First-principles data

diamond cubic Si (Fd-3m), Nb on Si's site, net spin 0 μB at charge +1 and 1 μB at charge 0; r2SCAN (remark: such energies were too low in their lab check); vertical PL energy, conduction band electron captured by the defect at q = +1 0.29 eV; E_abs for hole photoemission to the valence band from q = +1 (vertical) 0.49 eV
pristine Ru(0001), reaction TiCl4 → TiCl3* + Cl* at a full inhibitor layer of bis(dimethylamino)dimethylsilane (bound by SiMe2(NMe2)2 → SiC6H17N2* + ½ H2; 1.9 per nm²), supercell area 1.57 nm², p_gas = 10 Pa; transition-state theory on optB88-vdW//r2SCAN+rVV10 (remark: not checked against measurements; from a constrained structure, not a true saddle; the adsorbed precursor is ionized, so this holds only at about one per cell; the inhibitors move aside, over an unknown barrier; the rate leaves out the wait in a deeper state, so may be far too fast; the top may be a constrained point on the way into the layer; with estimated vibrations); lg(k/s⁻¹) for the reaction starting from the adsorbed state, 250 °C 9.1
cyclo[CCHCHCHCH]* on Ru/Si-terminated CsCl-type RuSi(110); optB88-vdW//rev-vdW-DF2 (remark: the same calculation in rev-vdW-DF2 missed its lab check); E_form using CH₄ gas and H₂ gas as references 5.68 eV
monoclinic hafnia (P2₁/c), (C_O + F_O) complex, charge 0, spin 1/2, on the O site with 4 Hf at a mean 2.20 Å and the O site with 3 Hf at a mean 2.08 Å, about C1 symmetry, nucleus: O with 4 Hf at 2.15 to 2.29 Å, 2.57 Å from the atom with the most spin; r2SCAN on HSE06 geometries (remark: this charge is never the stable one; in a test radical the isotropic part was over 25% off the all-electron value); isotropic part of the ¹⁷O hyperfine tensor -31.2 MHz; ¹⁷O anisotropic hfi parameter (A∥ − a)/2 -10.6 MHz
HfZrO₄ (HZO) (Pc), Pt_Hf defect, total spin moment of 1 μB in the -3 charge state and 0 μB in the -4 charge state; r2SCAN (remark: it has rearranged away from the named sites; one charge is never the lowest (negative U)); generalized coordinate change ΔQ, charge states -3/-4 13.15 amu^½ Å; maximum atomic displacement between charge states -3 and -4 0.85 Å
the gas-phase dissociative ionization e⁻ + WCl5(NEtMe) → WCl5 + NEtMe⁺ (rearranged) + 2 e⁻; PBE0-D3(BJ)//ωB97X-D3(BJ) (remark: not checked against measurements); thermodynamic energy threshold E_thr at 0 K 7.37 eV
bare Ir(111) surface, surface Ir atom (bonded to H and 9 Ir, and to C of the adsorbate; 0.1 Å above the adsorbate-free surface's top heavy atom) beside intact adsorbed (1,3-cyclohexadiene)(methylcyclopentadienyl)iridium, adsorbate coverage of 0.98 per nm²; r2SCAN+rVV10 (remark: partly dissociated, with a bond stretched by over 18%); Ir–H bond length 1.85 Å; min. Ir-Ir bond distance 2.67 Å; maximum Ir–Ir bond length 2.81 Å; length of the Ir-C bond to the adsorbed species 2.19 Å
amorphous In-Ga oxide (In:Ga = 1:1), O atom (bonded to 3 In at 2.00 to 2.13 Å), defect-free, quenched sample 4; r2SCAN (remark: such values missed their lab check; a learned potential made the glass); electric quadrupole coupling constant C_Q of the O-17 nucleus 4.16 MHz; η (EFG) 0.35
pristine Al(111) surface, reaction MoO2Cl2 → MoOCl2* + O* (dissociative adsorption), lateral cell area of 1.10 nm²; RPBE//r2SCAN+rVV10 (remark: r2SCAN+rVV10 missed its lab check on barriers; a barrierless path may exist; a higher saddle may lie on the way; a lower path may exist; other bonds change too; the saddle covers only a later part of the step); relative energy of the transition state (zero = separated reactants) -1.10 eV; reverse barrier 1.11 eV
amorphous Al2O3 with 7.2 OH per nm², carrying the product of MoF6 → MoF5* + F* (with one of the surface's O pulled off it and onto the Mo in the product's settled form, so that the unit has no bond to the surface), H2 adsorbed, slab cell with a surface area of 1.11 nm²; ωB97M-V//r2SCAN+rVV10 (remark: not checked against measurements; one patch of a glass that a learned potential made; the precursor's own reaction is doubtful; the slab has a lower form); E_ads of the molecule (negative = bound) -0.12 eV
amorphous In-Ga-Zn-O (In:Ga:Zn = 1:1:2), Zn atom (bonded to 4 O at 1.95 to 2.12 Å), defect-free, melt-quenched sample 4; HSE06 on r2SCAN geometries (remark: such values missed their lab check; a learned potential made the glass); ⁶⁷Zn quadrupolar coupling constant C_Q 19.4 MHz
gaseous RuCl⁻, quintet, anion of: ruthenium monochloride; ωB97X-D3(BJ); zero-point vibrational energy 0.016 eV; vibrational frequency (harmonic) 256 cm⁻¹
gas-phase ion-pair formation e⁻ + WCpH2 → WH2⁺ (rearranged) + Cp⁻ + e⁻; r2SCAN-D4//ωB97X-D3(BJ) (remark: not checked against measurements; a ground state's spin is unsure); thermodynamic energy threshold E_thr at 0 K 10.76 eV
silanol-terminated SiO₂ (α-cristobalite, (101) face) with 4.9 single ≡Si–OH sites per nm², N atom (in C8H19MoN2; bonded to C and Mo; accepting an H bond from O; one of 2 alike) of the adsorbed product of the step O-Mo(NtBu)2(NMe2)* → O-MoH(NtBu)2* + MeN=CH2 (earlier: Mo(NtBu)2(NMe2)2 binds at O-H and loses NMe2 as HNMe2), adsorbate coverage of 0.61 per nm²; HSE06 ΔSCF on r2SCAN+rVV10 geometries (remark: its lab check passed, but had no case like this; the product may have lower forms); N 1s core-electron binding energy (CEBE) from the adsorbate-free substrate's vacuum level on a scale anchored to one measured line 403.04 eV
m-zirconium dioxide, C_O defect, charge -1, spin 1/2, on the O site with 4 Zr at a mean 2.21 Å, about C1 symmetry, nucleus: Zr with 6 O at 2.07 to 2.32 Å and 1 C at 2.19 Å, 2.19 Å from the atom with the most spin; r2SCAN on HSE06 geometries (remark: this charge is never the stable one; the isotropic part is numerically unsure by about 3 MHz; the isotropic part lacks core polarization; in a test radical the isotropic part was over 25% off the all-electron value); ⁹¹Zr isotropic hyperfine coupling constant -31.6 MHz
the gas-phase dissociative ionization e⁻ + HfCl(OMe) → Hf(OMe) + Cl⁺ + 2 e⁻; r2SCAN-D4//ωB97X-D3(BJ) (remark: not checked against measurements; the spin-orbit correction may lower a closed shell slightly too much); thermodynamic energy threshold E_thr at 0 K 18.30 eV
layered hexagonal (held flat) ZnO with Mg on 58.3% of the cation sites, stress-free, one quasi-random Mg28Zn20O48 cell; r2SCAN+rVV10 (remark: not checked against measurements); a-axis lattice constant 3.459 Å; c lattice parameter 4.261 Å
bare anatase TiO2(101), surface Ti atom (bonded to 5 O, and to O of the adsorbate; 0.7 Å below the adsorbate-free surface's top heavy atom) beside intact adsorbed HCOOH, coverage 0.86 per nm²; HSE06 ΔSCF on r2SCAN+rVV10 geometries (remark: less sure for a transition metal in a compound); Ti 2p3/2 chemical shift referenced to the substrate's own Ti 2p3/2 line 0.13 eV
Si0.5Ge0.5(100)-(2×1), with one F on each dimer atom, etch step (*Si)GeF3 + F2(g) → *SiF + GeF4(g) (F2 breaking the last Ge-Si back bond; once the site has reacted with 2 F2), at a site where one Ge atom starts bonded to F at 1.70, F at 1.74, F at 1.75, Si at 2.38 Å, 1.22 nm² cell; RPBE//r2SCAN+rVV10 (remark: not checked against measurements; one random arrangement of the alloy); adsorption energy of the unreacted molecule (negative = exothermic) 0.07 eV; energy change of reaction, separated reactants to products after desorption -6.62 eV
interstitial Ru in a-SiCN:H with 21 at.% H, q = 0, average of the lowest-energy sites of the cells; r2SCAN+rVV10 on r2SCAN geometries (remark: not checked against measurements; the glass is a bond-switching model; the guest binds to a flaw of the glass in some cells; the glass settled further in some cells); solution energy referenced to bulk Ru -0.11 eV; formation energy with μ_Ru set to the energy of an isolated Ru atom -6.78 eV
iodine replacing one host atom in the outermost plane of the titanium (0001) surface, off-site relaxation of I; RPBE on rescaled rev-vdW-DF2 geometries (remark: the same calculation in rev-vdW-DF2 missed its lab check on pure metals; magnetic, but relaxed without spin; metastable, as a structure with a displaced host atom lies lower; reference state: magnetic, but relaxed without spin); segregation energy E_seg with respect to the same type of site at a depth of 4.5 Å (negative if this site is favoured) -2.81 eV
gaseous MoCl3(NEtMe), name: trichloro(ethylmethylamido)molybdenum; ωB97M-V//ωB97X-D3(BJ); E(cation, optimized) − E(cation, neutral geometry) -0.43 eV; energy of the optimised anion relative to the vertically formed anion -0.71 eV
Re–OH bond cleavage in gas-phase Re(OH); r2SCAN-D4//ωB97X-D3(BJ) (remark: not checked against measurements; includes a large, rough spin-orbit shift); BDE at 0 K 3.80 eV
gas-phase dissociation ZnMe(iBu) → ZnMe + iBu; ωB97M-V//ωB97X-D3(BJ) (remark: not checked against measurements); BDE at 0 K 3.00 eV
amorphous In-Ga-Zn oxide (In:Ga:Zn = 2:1:3), O atom (bonded to 3 In and 1 Ga; 3.97 Å from the defect) at an O vacancy (charge +2; the missing O was bonded to 2 In and 1 Zn; nearest metals Zn at 2.1 Å, In at 2.2 Å, In at 2.3 Å, In at 3.3 Å and Zn at 3.5 Å); HSE06 on r2SCAN geometries (remark: such values missed their lab check; a learned potential made the glass); electric quadrupole coupling constant C_Q of the O-17 nucleus 2.88 MHz
elementary step Al(N(CH₃)₂)3* + ScI₃* → Al(N(CH₃)₂)3I* + ScI₂* on Al₃Sc(111) with mixed Al/Sc termination; RPBE//rev-vdW-DF2 (remark: this method puts whole depositions too far uphill); ΔE of reaction with adsorbates at infinite separation 1.22 eV
zinc-blende CdTe (F-43m), interstitial H next to interstitial H, in its lowest form at each charge; r2SCAN (remark: not checked against measurements); lowest eigenvalue of the elastic dipole tensor in charge state 0 (positive for lattice expansion) 1.2 eV; middle principal value of the elastic dipole tensor Pij at q = 0 (positive = expands the crystal) 1.5 eV; largest principal value of the elastic dipole tensor in charge state 0 (positive for lattice expansion) 1.5 eV
SiFN(CH₃)₂(ads) → N(CH₃)₂(ads) + SiF(ads) on PtSi(011) with Si termination, axes b < a < c; RPBE//rev-vdW-DF2 (remark: not checked against measurements); ΔE of reaction with adsorbates at infinite separation -0.25 eV
anion dissociation (TaHCl₂⁻ → TaHCl⁻ + Cl, gas phase); ωB97M-V//ωB97X-D3(BJ) (remark: not checked against measurements; a ground state's spin is unsure); dissociation energy at 0 K 4.92 eV
gas-phase reaction Sc(acac)3 → Sc(CH3C(O)CHC(CH2)O)(acac) + Hacac, Hacac: acetylacetone (enol), acac: acetylacetonate; rev-vdW-DF2//PBE0-D3(BJ) (remark: not checked against measurements); ΔrH(298 K) 255.7 kJ mol⁻¹
a shorted capacitor of tetragonal (P4mm) PbTiO3 (001) between Pd(001) electrodes, 16 cation planes thick, ending in TiO2 below and PbO above, fcc Pd strained to fit the film, abrupt single-domain model, at the bottom electrode; r2SCAN+rVV10 (remark: this method missed its lab check; carriers spilled into the film in r2SCAN+rVV10, so barriers and fields reflect a pinned band edge, not the interface; includes any change in the interface's bonding); ferroelectric modulation of the electron barrier height (polarisation away from minus towards the electrode) 1.16 eV; change in electron Schottky barrier height on polarization reversal, scaled to a thick film (P away from minus toward the electrode) 1.61 eV; effective screening length of the electrodes 0.077 Å
hawleyite (cadmium sulphide), La_Cd defect; r2SCAN; lanthanum Bader net charge at a total defect charge of +1 1.91 e